Simulation summary

- layer of (100)-oriented o-Hf$_{0.5}$Zr$_{0.5}$O$_{2}$ with an amorphous SiO$_{2}$ underlayer, Hf atom (bonded to 1 N at 2.00 Å and 5 O at 2.00 to 2.31 Å; bonded to the added N; 0.6 Å into the orthorhombic Hf0.5Zr0.5O2 from the interface) at an O vacancy with added N (charge -1; 0.8 Å into the orthorhombic Hf0.5Zr0.5O2 from the interface) in a stack: r²SCAN ΔSCF on HSE06 geometries (remark: atoms' shifts narrowly missed their lab check; one small model of the interface; the alloy is an ordered stand-in; the frozen core made Hf's shifts 21% too large in test molecules) Hf 4f core-level shift vs. the average line in pristine orthorhombic Hf$_{0.5}$Zr$_{0.5}$O$_{2}$ -0.71 eV